Calculated properties

K3Pb(HF2)F6 in C2/c; r²SCAN; energy above hull 0.0 meV/atom; cohesive energy 3.70 eV/atom; density 3.66 g/cm³; formation energy with spin-orbit coupling -2.549 eV/atom
C14H42CdN4O16 in C2; r2SCAN+rVV10; volume 7.9 Å³/atom
Sc4Co2RuSn in R-3m; r²SCAN; states at Fermi level with spin-orbit coupling 0.26 per eV per atom
CrCo2ZnC in P4/mmm; r²SCAN; unscreened plasma energy of free electrons 3.57 eV; least unscreened plasma energy over polarisations 2.44 eV; lowest plasmon 17.16 eV; sunlight absorbed by an opaque piece 47 %; daylight through a 10 nm film 24 %; width of hyperbolic range 0.10 eV
Sc2Zr2CBi2 in I4/mmm; r²SCAN; plasma frequency 2.98 eV; rms Fermi velocity 3.10 ×10⁵ m/s; resistivity times mean free path 19.0 ×10⁻¹⁶ Ω m²; lowest plasma frequency 2.36 eV; highest plasma frequency 3.25 eV; resistivity times mean free path along best axis 16.1 ×10⁻¹⁶ Ω m²
Y2RhGe2 in C2/m; r²SCAN; states at the Fermi level per eV per atom of its element (Y 4d) 0.50; states at the Fermi level per eV per atom of its element (Rh 4d) 0.42; states at the Fermi level per eV per atom of its element (Ge 4s) 0.012; states at the Fermi level per eV per atom of its element (Ge 4p) 0.23
Ca5Au4Ge in P4/mmm; r²SCAN; width of hyperbolic range 0.00 eV; mean interband ε2 from 800 to 2500 nm 19
CsBaNp2O7 in P4/mmm; r²SCAN; hole mass (in the ab plane) 2.1 m_e
GaUBr5 in C2/c; r2SCAN+U; electrons per atom (filled shells, Br 4p) 5.2; band centre from the valence band top (filled shells, Br 4p) -1.97 eV
MgPd2Al3 in P6/mmm; r²SCAN; resistivity times mean free path along worst axis 27.4 ×10⁻¹⁶ Ω m²
Sc2HfZn5 in I4/mmm; r²SCAN; mean Bader basin volume (Sc) 12.1 Å³; mean Bader basin volume (Hf) 15.8 Å³; mean Bader basin volume (Zn) 19.1 Å³
Ti12SnSb3 in Pmmm; r²SCAN; bulk modulus 119 GPa
RbLiUTe3 in Cmcm; r2SCAN+rVV10 shifted to the HSE06 gap; calculated onset above band gap 0.21 eV; onset of direct absorption at 10 per μm 2.12 eV; direct absorption at 589 nm 7.3 per μm; efficiency of an ideal solar cell 0.5 μm thick by direct absorption 20.0 %
Ta2MoRh in Fm-3m; r²SCAN; calculated band gap with spin-orbit coupling 0.00 eV
HfTi4Bi in C2/m; r²SCAN; states at Fermi level with spin-orbit coupling 0.65 per eV per atom
Sr2GaCmO5 in Fmmm; r²SCAN; volume 14.2 Å³/atom